First-principles data

| compound | space group | system | functional | remark | result | experiment |
|---|---|---|---|---|---|---|
| Pd2CuAl | I4/mmm | (100) surface, 12.0 Å film | DFT-PBEsol | - | work function Φ 4.7 eV | - |
| monoclinic Nb6Ta2AsP7 | Pm | neutral antisite tantalum on the niobium sublattice (Ta_Nb) (site 2 of 6), 32-atom cell, from the pure elements | OFR2 | doubtful: it includes the strain energy of another functional's geometry | E_form 0.2 eV | - |
| wurtzite MgSe | P63mc | Sn substituting for Se, 1 in 24 | DFT (LDA) | doubtful: the run may have ended in a false, metastable or unconverged electronic or spin state | calculated gap between the highest occupied and lowest unoccupied levels 0.000 eV | - |
| cubic Pd6AgYO8 | Pm-3 | neutral hydrogen at an interstitial site (H_i), 32-atom cell, from the pure elements | DFT-HSE06 | doubtful: it includes the strain energy of another functional's geometry | E_form 1.3 eV | - |
| CoTi2Ge2 | P4/mbm | - | DFT-HSE06 | - | calculated VBM–CBM gap 0.0 eV | - |
| tetragonal UAsTe (1 0 0) | P4/nmm | 8.1 Å film | DFT (LDA) | - | magnetic moment 0.7 μB/atom | - |
| monoclinic PtSeTe | C2/m | neutral hydrogen at an interstitial site (H_i), 36-atom cell | TM | - | DOS within ~0.4 eV of E_F 0.344 states/eV per atom | - |
| rhombohedral GaIrSrBa (11-20) | R3m | 6.5 Å film | DFT-PBEsol | - | work function Φ 2.7 eV | - |
| chalcopyrite silver gallium ditelluride | - | gold on the silver site (Au_Ag), 1 in 8 | DFT-PBEsol | - | ΔE_sub 0.2 eV | - |
| rhombohedral GaP (gallium(III) phosphide) | R-3m | (0001) surface, 12.7 Å film | DFT-PBEsol | - | work function Φ 4.5 eV | GaP (F-43m): work function = 4.7 eV |
| trigonal BiInAu | P3m1 | zinc on the indium site (Zn_In) (site 1 of 3), 1 in 12 | DFT-HSE06 | - | DOS within ~0.4 eV of E_F 0.343 states/eV per atom | - |
| HfSe3 (hafnium triselenide) | - | neutral selenium monovacancy (V_Se) (4-fold site) in a sheet, 32-atom cell | DFT-HSE06 | doubtful | work function Φ 5.4 eV | - |